First-principles data

Task: estimate the HSEsol result for Pb substituting for Bi in a sheet of BiSbS3 (1 in 4).
Answer: vacuum work function 6.31 eV

Task: estimate the r²SCAN result for Se substituting for As in a sheet of In2AsBi (25% Se) (remark: doubtful).
Answer: vacuum work function 4.23 eV

Task: estimate the RPBE result for the (100) surface of Pb2SnSe3 in Immm (6.4 Å film) (remark: doubtful).
Answer: vacuum work function 3.93 eV

Task: estimate the GGA-PBEsol result for a (001) thin film of MgCuAl2 (about 7 Å thick, with Si for the outermost Al).
Answer: vacuum work function 3.58 eV

Q: What does RPBE give for the MnFePdSi(110) surface in F-43m (8.2 Å film)?
A: The vacuum work function is 4.27 eV.

Q: What does GGA-PBEsol give for a (0001) film of Te (about 14 Å thick, with Se for the outermost Te)?
A: The vacuum work function is 5.01 eV.

Q: What does GGA-PBEsol give for the Hf2S(10-10) surface in P63/mmc (5.8 Å film)?
A: The vacuum work function is 4.02 eV.

Task: estimate the r2SCAN+rVV10 result for substitutional lead on the aluminum site (Pb_Al) (next to 1 Ga and 3 Se) in a sheet of Al2InGaTeSe3 (1 in 8) (remark: doubtful).
Answer: vacuum work function 4.99 eV